Calculated properties

orthorhombic Ni<sub>2</sub>Pd<sub>2</sub>PtZr (Imm2, orthorhombic) | LDA (remark: doubtful: the cell and its end members may not have kept one structure) | mixing enthalpy with respect to F-43m ZrPtNi<sub>4</sub> and F-43m ZrPtPd<sub>4</sub>: 11.12 meV/atom
Mg2Zn2SSe3 (Cm) | HSE06 | calculated band gap: 2.7 eV
monoclinic AlAs<sub>2</sub>In<sub>2</sub>Sb (Cm, monoclinic), Se substituting for As (Se<sub>As</sub>) (site 2 of 4), 25% Se substitution | r²SCAN+D3(BJ) | calculated E<sub>LUMO</sub> − E<sub>HOMO</sub>: 0.000 eV
hexagonal Cu<sub>4</sub>InMn (P6<sub>3</sub>mc, hexagonal), (10-10) slab, 12.7 Å thick layer | r2SCAN | average DOS within approximately ±0.2 eV of the Fermi level: 0.370 states/eV per atom | degree of spin polarisation around E<sub>F</sub>: -9.90 %
CaLa4N4 (I4/m) | PET-OMat-S (machine-learned potential) | shear modulus (VRH average): 41.69 GPa | isotropic Young's modulus in the Voigt–Reuss–Hill (VRH) scheme: 105.2 GPa | stiffness matrix element C11: 108.1 GPa | stiffness matrix element C12: 45.25 GPa | stiffness matrix element C13: 55.44 GPa | stiffness matrix element C33: 142.1 GPa
monoclinic O<sub>8</sub>Sr<sub>2</sub>Zr<sub>3</sub> (C2/m, monoclinic), H substituting for O (H<sub>O</sub>) (site 1 of 3), 1/16 substitution | vdW-DF2 | net spin magnetisation per cell: 0.976 Bohr magnetons | maximum atom-resolved spin moment: 0.274 Bohr magnetons
In2Si2O7 (Fd-3m), Sb substituting for Si, 1 in 8 | HSE06 | calculated widest DOS gap near the Fermi level E<sub>F</sub>: 3.156 eV | calculated E<sub>LUMO</sub> − E<sub>HOMO</sub>: 0.000 eV
tetragonal CuMoNb<sub>2</sub> (P4/mmm, tetragonal), neutral Cu-on-Nb antisite (Cu<sub>Nb</sub>), 32-atom supercell, referenced to the pure elements | HSE06 (remark: doubtful: it includes the strain energy of another functional's geometry) | formation enthalpy: 1.1 eV
Ba2CuGe3 (Fmmm), neutral Ba vacancy (next to 2 Cu and 10 Ge), 24-atom cell | HSE06 | average DOS within approximately ±0.4 eV of the Fermi level: 0.331 states/eV per atom
orthorhombic bismuth oxysulfide (Pnnm, orthorhombic), (100) slab, 5.7 Å thick layer | PBEsol | EA: 4.1 eV
tetragonal AgAl<sub>6</sub> (I4/mmm, tetragonal) | MS-PBEl | average DOS within approximately ±0.4 eV of the Fermi level: 0.332 states/eV per atom
hexagonal Bi<sub>2</sub>Sr<sub>6</sub>Zn (P-62m, hexagonal), (10-10) slab, 22.9 Å thick layer | r2SCAN (remark: doubtful) | average DOS within approximately ±0.2 eV of the Fermi level: 0.468 states/eV per atom
ZnBr2 (P42/nmc), Cu substituting for Zn, 1 in 8 | r²SCAN+D3(BJ) | unit-cell parameter a: 3.822 angstrom | cell length c: 11.54 angstrom | average distance from the impurity site to the 4 nearest atoms: 2.397 angstrom | relative change in volume per atom: -0.872 %
orthorhombic Co<sub>2</sub>Ge<sub>2</sub>W (Fmmm, orthorhombic) | HSE06 | bulk elastic modulus: 223 GPa
tetragonal Al<sub>4</sub>Ge<sub>2</sub>NiSc<sub>2</sub> (I4/mmm, tetragonal) | HSEsol | average DOS within approximately ±0.2 eV of the Fermi level: 0.278 states/eV per atom
hcp tin | r2SCAN | average DOS within approximately ±0.2 eV of the Fermi level: 0.480 states/eV per atom | Fermi-surface average of v<sub>F</sub>: 13.31 10⁵ m/s
orthorhombic ordered Hf<sub>0.5</sub>Zr<sub>0.5</sub>N (Pmmn, orthorhombic) | LDA | average DOS within approximately ±0.4 eV of the Fermi level: 0.254 states/eV per atom
Y5Au2Sb (I4/mcm), neutral Y interstitial, 32-atom cell, from the pure elements | LDA (remark: doubtful: it includes the strain energy of another functional's geometry) | formation enthalpy: 2.0 eV
Pt3Zn2, (0001) film, about 11 Å thick ({111} on the underlying cubic axes), with Ir for the outermost Pt | PBEsol | work function Φ: 5.6 eV
Rh2Co5RuNi4 (Cm) | HSEsol | calculated band gap: 0.0 eV
CoC<sub>4</sub>N<sub>2</sub>H<sub>4</sub>Cl<sub>2</sub>, free-standing 2D crystal | r2SCAN | ionization potential: 5.3 eV
YMoN3 (P21/m) | HISS | calculated band gap: 2.8 eV
ZrPd2Zn2 (P4/mbm), (101) surface, 10.6 Å film | rev-vdW-DF2 | work function Φ: 4.2 eV
trigonal Cr<sub>6</sub>Ge<sub>3</sub>NbSn<sub>3</sub> (P3m1, trigonal) | PBEsol | calculated band gap: 0.0 eV
monoclinic CN<sub>5</sub>Nb<sub>4</sub>Ta<sub>2</sub> (C2/m, monoclinic), (100) slab, 11.3 Å thick layer | LDA | work function Φ: 3.7 eV
orthorhombic Ni<sub>5</sub>Pt<sub>3</sub>Zr (Imm2, orthorhombic) | PBEsol | net magnetic moment μ: 0.2 Bohr magnetons per atom
trigonal I<sub>2</sub>La<sub>2</sub>Sn (P-3m1, trigonal), free-standing 2D crystal, 1 layer thick | LAK | EA: 4.1 eV
B2 zirconium cobalt, (110) slab, 6.7 Å thick layer | PBEsol (remark: not the ground state) | specific surface energy: 1.7 J m-2
monoclinic PPt<sub>3</sub>Sr (Pm, monoclinic) | r2SCAN | unit-cell parameter a: 4.145 angstrom | lattice parameter b: 4.145 angstrom | cell length c: 5.353 angstrom
tetragonal CoFeNi (P4/mmm, tetragonal), (110) slab, 3.5 Å thick layer | PBEsol | work function Φ: 4.8 eV
Au2Ag7Sn3 (Amm2) | r2SCAN | unit-cell parameter a: 9.625 angstrom | lattice parameter b: 3.058 angstrom | cell length c: 15.91 angstrom
tetragonal Ta<sub>8</sub>W (I4/mmm, tetragonal), neutral Ta monovacancy (V<sub>Ta</sub>) (14-fold site), supercell size: 27 atoms, chemical potential limit: W-rich | r²SCAN+D3(BJ)-ATM | formation enthalpy: 4.0 eV